Computed values

According to r²SCAN, v_W (q = 0) in hexagonal W-Al compound WAl5 (space group P6_322) (48-atom cell) has a mean radial displacement of the defect's first coordination shell (positive outward) of 0.001 Å and a maximum host-atom displacement of 0.059 Å.
According to PBEsol, P_Al (q = 0) in trigonal indium aluminum phosphide In2AlP3 (space group P3m1) (24-atom cell) has a mean radial displacement of the defect's first coordination shell (positive outward) of -0.014 Å and a maximum host-atom displacement of 0.174 Å.
According to PBEsol, v_F (q = 0) in rhombohedral AlF3 (32-atom cell) has a mean radial displacement of the defect's first coordination shell (positive outward) of -0.030 Å and a maximum host-atom displacement of 0.079 Å.
According to PBEsol, a neutral Se vacancy in AgSe (space group F-43m) (32-atom cell) has a mean radial displacement of the defect's first coordination shell (positive outward) of 0.677 Å and a maximum host-atom displacement of 0.677 Å.
According to PBE+D3(BJ), v_Ta (q = 0) in 2H-TaS2 (space group P6_3/mmc) (24-atom cell) has a mean radial displacement of the defect's first coordination shell (positive outward) of 0.022 Å and a maximum host-atom displacement of 0.068 Å.
According to PBE, v_P (q = 0) in hexagonal tungsten phosphide WP (space group P-6m2) (36-atom cell) has a mean radial displacement of the defect's first coordination shell (positive outward) of -0.010 Å and a maximum host-atom displacement of 0.059 Å.
At the r²SCAN level, v_O (q = 0) (next to 4 Mg and 2 Zn) in monoclinic ordered Mg0.5Zn0.5O (space group C2/m) (24-atom cell) shows a mean radial displacement of the defect's first coordination shell (positive outward) of -0.038 Å and a maximum host-atom displacement of 0.430 Å.
At the PBEsol level, a neutral Mo vacancy (site 1 of 2) in β′-MoO3 (space group P21/c) (32-atom cell) shows a mean radial displacement of the defect's first coordination shell (positive outward) of -0.501 Å and a maximum host-atom displacement of 1.470 Å.
According to LDA, a neutral Ga vacancy (2-fold site) in RuGa3 (space group P42/mnm) (32-atom cell) has a mean radial displacement of the defect's first coordination shell (positive outward) of 0.064 Å and a maximum host-atom displacement of 0.117 Å.
At the PBE level, a neutral O vacancy (site 1 of 2) in GeSiO4 (space group C2221) (24-atom cell) shows a mean radial displacement of the defect's first coordination shell (positive outward) of -0.289 Å and a maximum host-atom displacement of 0.479 Å.
At the r²SCAN+rVV10 level, v_Te (q = 0) (site 1 of 3) in trigonal ordered MoS0.5Se0.75Te0.75 (space group P3m1) (36-atom cell) shows a mean radial displacement of the defect's first coordination shell (positive outward) of -0.066 Å and a maximum host-atom displacement of 0.075 Å.
According to r²SCAN, v_S (q = 0) (site 1 of 4) in rhombohedral ordered Mg0.2Zn0.8S0.8Se0.2 (space group R3m) (30-atom cell) has a mean radial displacement of the defect's first coordination shell (positive outward) of -0.305 Å and a maximum host-atom displacement of 0.565 Å.
According to PBE, Ga_Mn (q = 0) in cubic Mn-Ga compound MnGa4 (space group Im-3m) (30-atom cell) has a mean radial displacement of the defect's first coordination shell (positive outward) of 0.071 Å and a maximum host-atom displacement of 0.074 Å.
According to r²SCAN, a neutral Li-on-Sn antisite in Li2AgSn (space group Fm-3m) (32-atom cell) has a mean radial displacement of the defect's first coordination shell (positive outward) of 0.009 Å and a maximum host-atom displacement of 0.031 Å.
At the PBE level, v_Ge (q = 0) (site 2 of 3) in triclinic ordered Ge0.3Si0.7 (space group P1) (30-atom cell) shows a mean radial displacement of the defect's first coordination shell (positive outward) of -0.341 Å and a maximum host-atom displacement of 0.456 Å.
According to PBE, a neutral Sn vacancy in Zn2SnGeO6 (space group R3) (40-atom cell) has a mean radial displacement of the defect's first coordination shell (positive outward) of 0.144 Å and a maximum host-atom displacement of 0.461 Å.